Q: What does PBEsol on HSE06 geometries give for the Li-O pair (Li_{Al}–O_{N}) in AlN (aluminum nitride) (charge +1, spin 1, about Cs symmetry, nucleus: Al with 4 N at 1.87 to 1.89 Å, 1.89 Å from the atom with the most spin, mean of 2 alike, the lower in isotropic coupling's size of 2 such) (remark: the isotropic part lacks core polarization)?
A: The isotropic component of the aluminum-27 hyperfine interaction is -9.62 MHz and the ²⁷Al dipolar hyperfine coupling b (A_∥ = a_iso + 2b) is 0.59 MHz.